1. LiGdO2 in Pnma: DFT (r2SCAN) volume 13 Å³ per atom
2. SrAu2O2 in I4_1/amd: DFT (r2SCAN) calculated band gap 1.8 eV
3. K3MnO4 in I-42m: r2SCAN+U density 2.68 g/cm³, energy above competing phases 67 meV/atom [expt.: K3MnO4 (phase not stated): density 2.78 g/cm³]
4. ThSbTe in P4/nmm: r2SCAN+rVV10 volume 30 Å³ per atom